## surface reaction CH3NCN_ads → CH3N_ads + CN_ads on CoSi2(111), Si termination
harmonic transition-state theory on RPBE//rev-vdW-DF2 results
log10 of the forward rate constant in s⁻¹ (200 °C): 1.5
log10 of the forward rate constant in s⁻¹ (300 °C): 3.4
log10 of the forward rate constant in s⁻¹ (400 °C): 4.7
log10 of the backward rate constant in s⁻¹ (300 °C, per site at unit coverages): 7.1

## the gas-phase dissociative electron attachment e⁻ + AlCl3(NH3) → AlCl3⁻ + NH3
PBE0-D3(BJ)//ωB97X-D3(BJ) results
remark: not checked against measurements
thermochemical threshold energy at 0 K: 0.15 eV

## dissociation of adsorbed CCH2CH2C into adsorbed CCH2CHC and H on Ru(0001)
RPBE//rev-vdW-DF2 results
activation barrier from the adsorbed reactant: 0.67 eV

## bare TiN(100) surface, surface Ti atom (bonded to 5 N, and to I of the adsorbate; 0.1 Å below the adsorbate-free surface's top heavy atom; one of 4 alike) beside intact adsorbed HfI4, surface coverage 0.86 nm⁻²
RPBE ΔSCF on r²SCAN+rVV10 geometries results
remark: its lab check passed, but had no case like this
core-level Ti 2p3/2 binding-energy shift (relative to the substrate's own line): 0.00 eV

## free-standing (101) slab of monoclinic (P21/c) Hf0.5Zr0.5O2 with 5 cation layers, Hf/Zr/Hf/Zr plane sequence, bare faces
HSE06 on r²SCAN+rVV10 geometries results
remark: not checked against measurements
surface energy (mean of both faces): 1.6 J/m²
energy relative to the bulk monoclinic (P21/c) phase: 819.0 meV per cation
magnitude of the difference between its faces' vacuum levels: 0.74 eV

## an extra O atom in amorphous Ru70Ta30, in one cell, at the highest saddle of the easiest endless path, with nearby atoms Ru 1.99, Ru 2.03, Ru 2.04, Ta 2.16, Ta 2.65 Å away, without zero-point energy
PBEsol on rescaled r²SCAN geometries results
remark: not checked against measurements; for H in metallic glasses such barriers are mostly above the measured ones; a learned potential made the glass
activation energy of permeation (per atom, from triplet O2 gas): -0.72 eV

## Ca4In2N in I41/amd, at the r2SCAN equilibrium geometry
PBEsol + Boltzmann transport with a constant mean free path results
remark: the same calculation in r2SCAN missed its lab check; so anisotropic that a polycrystal's value can lie far from the mean
ordinary weak-field Hall coefficient at 295 K (negative if electron-like) (field along a): 18.5 ×10⁻¹⁰ m³/C
ordinary weak-field Hall coefficient at 295 K (negative if electron-like) (field along c): 5.29 ×10⁻¹⁰ m³/C
ordinary weak-field Hall coefficient at 295 K (negative if electron-like) (averaged over directions): 14.1 ×10⁻¹⁰ m³/C

## Cu(111) (clean surface), surface Cu atom (bonded to 9 Cu, and to Cl of the adsorbate; level with the adsorbate-free surface's top heavy atom; one of 3 alike) beside reacted SiMe2Cl2 (split into C2H6ClSi (on Cu) and Cl (on Cu)), surface coverage 1.14 nm⁻²
PBEsol ΔSCF on r²SCAN+rVV10 geometries results
remark: its lab check passed, but had no case like this; other products may be lower
core-level Cu 2p3/2 binding energy (from the Fermi level, calibrated to one measured line): 932.60 eV
core-level Cu 2p3/2 binding-energy shift (relative to the substrate's own line): -0.21 eV

## interstitial H in loosely packed, low-density amorphous InGaZnO4 (5.24 g/cm³), EF at CBM, ½H2 as reference state, 168-atom structure no. 3
DD-PBE0 results
remark: a learned potential made the glass; not checked against measurements
formation energy at the most stable site (charge +1): -0.68 eV
formation energy at the most stable site (charge -1, counting only the hydride at -1): -0.28 eV
formation energy at the most stable site (charge -1, as a hydroxyl beside two trapped electrons): -1.27 eV

## interface-adjacent O vacancy in the Al2O3/4H-SiC(0001) heterostructure, 2.2 Å inside the a-Al2O3 layer, measured from interface 2 with the C-face (000-1) of 4H-SiC, site bonded to 3 Al atoms
HSE06 results
remark: one site in one model
net spin moment (charge state +1): 1 μB
shortest distance across the vacancy, Al-Al (charge state +1): 2.95 Å
largest Hirshfeld spin of one atom, on Al (charge state +1): 0.31 μB

## the gas-phase ion-pair formation e⁻ + GaH(NH3) → Ga(NH3)⁺ + H⁻ + e⁻
ωB97M-V//ωB97X-D3(BJ) results
remark: not checked against measurements
thermochemical threshold energy at 0 K: 7.01 eV

## a-Si:H supercell of composition H12Si108 (hydrogen atomic fraction 10%), one N2 molecule, most stable site in a single supercell, center 2.35 Å from the nearest unperturbed host atom, shortest guest–host distance d(N–H) = 2.35 Å, static
r²SCAN+rVV10 results
remark: a learned potential made the glass; for the intact gas, which may also react with the glass
Bader charge of the molecule: -0.08 e
bond length in the molecule: 1.115 Å
largest displacement of an atom of the glass: 0.16 Å
strain energy of the glass: 0.07 eV